1. TiGe2O6 (C2): DFT-PBEsol energy of mixing from GeO2 and TiO2 in the P3221 structure -1.682 meV/atom
2. InScO3 (C2/m): vdW-DF-C09 (remark: doubtful: it includes the strain energy of another functional's geometry) formation energy -2.74 eV per atom